According to PBE+D3(BJ), Sb substituting for Sn in ZrSnS3Se (space group P3m1) (1 in 4) has a substitution energy E_sub of 0.95 eV.
According to PBE+D3(BJ), N substituting for O in alpha-quartz SiO2 (space group P3121) (1 in 18) (remark: doubtful: it includes the strain energy of another functional's geometry) has a substitution energy E_sub of 4.89 eV.
At the SCAN level, a B dopant on an Al site (B(Al)) (next to 9 Al and 3 Cu) in CuAl3 (space group C2/m) (1 out of 27) (remark: doubtful: it includes the strain energy of another functional's geometry) shows a substitution energy E_sub of 2.12 eV.
At the GGA-PBEsol level, a S dopant on a B site (S(B)) in hexagonal ReB2 (space group P6_3/mmc) (1 out of 16) shows a substitution energy E_sub of 2.91 eV.
According to PBE+D3(BJ), an As dopant on a Se site (As(Se)) (site 4 of 4) in Hf3Ta2S6Se4 (space group P3m1) (1 out of 12) has a substitution energy E_sub of 1.97 eV.
According to LAK, a Ge dopant on an Al site (Ge(Al)) in InGa2AlO6 (space group R3) (1 out of 4) (remark: doubtful: it includes the strain energy of another functional's geometry) has a substitution energy E_sub of 5.68 eV.
According to SCAN, B substituting for C (next to 5 Ti and 1 Zr) in TiZrCN (space group P4mm) (1 in 8) (remark: doubtful: it includes the strain energy of another functional's geometry) has a substitution energy E_sub of 0.88 eV.
At the r²SCAN level, a Ca dopant on a Ge site (Ca(Ge)) in GeC7 (space group P-43m) (1 out of 8) (remark: doubtful: it includes the strain energy of another functional's geometry) shows a substitution energy E_sub of 8.63 eV.
According to GGA-PBE, an As dopant on a S site (As(S)) in vysotskite (PdS) (1 out of 16) (remark: doubtful: it includes the strain energy of another functional's geometry) has a substitution energy E_sub of 1.03 eV.
According to GGA-PBE, a Ga dopant on a Si site (Ga(Si)) in PbSiGe2 (space group P-4m2) (1 out of 8) (remark: doubtful: it includes the strain energy of another functional's geometry) has a substitution energy E_sub of -0.40 eV.
At the GGA-PBEsol level, an As dopant on an O site (As(O)) (site 4 of 4) in BaSrTi2O6 (space group Pm) (1 out of 18) shows a substitution energy E_sub of 7.98 eV.
At the MACE-MPA-0 (machine-learned potential) level, a Cl dopant on an O site (Cl(O)) (next to 1 Ta) in Ba2ScTaO6 (space group P4/mmm) (1 out of 24) shows a substitution energy E_sub of 2.96 eV.